Task: estimate the DFT-PBEsol result for monoclinic CaMg$_2$S$_3$ (calcium magnesium sulfide) (C2/m, monoclinic).
Answer: bulk modulus B 71 GPa